DFT results

compound & symmetry & method & energy of formation [eV per atom] \\
\hline
MnNi$_5$P & #123 & PET-OMat-S (machine-learned potential) & -0.29 \\
Rb2KAlF6 & P-3m1 & SevenNet-l3i5 (machine-learned potential) & -3.17 \\
TiRu$_5$Si$_4$ & #123 & WC & -0.71 \\
LaYAl$_2$In$_2$ & #164 & PET-OMAD-S (machine-learned potential) & -0.44 \\